DFT results

C₁₄H₂₀O₃ (space group P-1)
functional: r²SCAN+rVV10
formation enthalpy: -0.21 eV per atom

KNaAl₂Si₂ (space group P4mm)
functional: r²SCAN
formation enthalpy: -0.14 eV per atom

ZrAuGaSn (space group Pmmm)
functional: r²SCAN
formation enthalpy: -0.43 eV per atom

La₅MgCu₄ (space group P4/mmm)
functional: r²SCAN
formation enthalpy: -0.11 eV per atom

Na₃Fe(NH₃)(CN)₅·7H₂O (space group P-1)
functional: r²SCAN+rVV10
formation enthalpy: -0.72 eV per atom

Sc₂MgIn (space group Pmmm)
functional: r²SCAN
formation enthalpy: -0.32 eV per atom

Sr₂La₃Sn₄ (space group P2₁/c)
functional: r²SCAN
formation enthalpy: -0.87 eV per atom

Ni₂Rh₄Cu₃ (space group C2/m)
functional: r²SCAN
formation enthalpy: 0.07 eV per atom

V₄Ru₅Ir (space group C2/m)
functional: r²SCAN
formation enthalpy: -0.32 eV per atom

Ti2AgSn (space group P4/mmm)
functional: r²SCAN
formation enthalpy: -0.23 eV per atom

SmZrF7 (space group P21/c)
functional: r²SCAN
formation enthalpy: -4.22 eV per atom

Tl3Ba2NpTe6 (space group C2/m)
functional: r²SCAN+rVV10
formation enthalpy: -1.06 eV per atom

Mg₂Ir₂Ga (space group P4/mbm)
functional: r²SCAN
formation enthalpy: -0.52 eV per atom

Li₃CuAt₄ (space group I-42m)
functional: r²SCAN+rVV10
formation enthalpy: -0.83 eV per atom

Zn2GeSiN4 (space group I-42m)
functional: r²SCAN
formation enthalpy: -0.58 eV per atom

C24H36N2O6 (space group P-1)
functional: r²SCAN+rVV10
formation enthalpy: -0.30 eV per atom